Simulation summary

At the r²SCAN level, a Zn atom (bonded to 4 O; 3.47 Å from the defect) at an O vacancy holding one H (charge -1; as H on metal; the missing O was bonded to 1 Ga and 3 Zn; nearest metals Ga at 1.8 Å, Zn at 2.1 Å, Zn at 2.2 Å, Zn at 2.8 Å and Zn at 3.2 Å) in gallium zinc oxide (amorphous, 1 Ga per 2 Zn) (remark: not checked against measurements; a learned potential made the glass; metals trap two of the electrons, and in HSE06 such forms are almost never as stable as charge +1; without the cell's charged background, about 0.2 eV higher per unit of positive charge; with the core hole its sign may differ) shows a Zn 1s binding energy shift in the initial-state approximation, relative to the Zn mean in the pristine film of 0.46 eV and a Zn 1s BE shift (initial state only, same atom, defective minus pristine) of 0.56 eV.